r²SCAN+rVV10 gives PbMg5Li3Sb3 (R3m) a volume of 24.7 Å3/atom. r2SCAN meta-GGA gives Ga2Ru2Ac (I4/mmm) (remark: metallic, and in good metals electrons carry most of the heat) a Debye-averaged speed of sound of 1.78 km s⁻¹, a highest acoustic velocity v_max over all propagation directions of 4.15 km s⁻¹, a minimum acoustic velocity v_min over all propagation directions of 1.28 km s⁻¹, a longitudinal acoustic impedance of the polycrystalline aggregate of 34.5 MRayl and a Cahill–Watson–Pohl κL,min at T = 300 K of 0.50 W/m·K. r²SCAN+U gives K5Mo11O31 (Pm) a formation energy of -2.03 eV/atom. r2SCAN meta-GGA predicts that Mn2Pr2O3Se2 (I4/mmm) (remark: 4f moments left out) has a magnetic moment of 0.00 μB/atom. r2SCAN meta-GGA predicts that YPtP (P63/mmc) has a volume of 19.0 Å3/atom. r²SCAN+rVV10 gives Eu4PBr5 (C2/m) (remark: the magnetic order is undecided) a magnetic moment of 2.80 μB/atom. r2SCAN meta-GGA predicts that ZnPtC2N2 (Cmcm) has a magnetic moment of 0.00 μB/atom. PBEsol+DMFT at 600 K with a fixed double counting predicts that AuNiMn2Sb2 (P-4m2) (double counting: fixed, kelvin: 600) has a spectral weight on magnetic ions normalised to the total at the poorer edge of the DMFT energy gap, assigned 0 if there is no gap or a broad band sets it of 0.0 %. r2SCAN meta-GGA gives Cd2Tl2Cs3F13 (I4/mmm) a density of 6.32 g/cc, an energy above the convex hull of competing phases of 50 meV per atom and a cohesion energy of 3.44 eV/atom. r2SCAN meta-GGA gives Th2Pd2Sn (Immm) a volume of 23.8 Å3/atom. r²SCAN+rVV10 predicts that La5Ge3 (C2/m) has a volume of 29.8 Å3/atom. r²SCAN+U fit to orders, mean field gives Tl2NiMnCl6 (P4/mbm) (transition: Néel) a MFA antiferromagnetic transition temperature T_N by energy-mapping analysis of 371 K.